First-principles data

Au4In3Sn in Pmm2 by r2SCAN+rVV10 → spin polarization P of the electric current (P < 0 for minority spin) 0.00 %, root mean square Fermi velocity 11.30 10⁵ m/s, minimum plasma energy ħω_p over all directions 5.93 eV, ρλ product 12.4 10⁻¹⁶ Ω m², (ρλ)_min (best transport axis) 10.9 10⁻¹⁶ Ω m², ρλ along the worst axis 16.4 10⁻¹⁶ Ω m²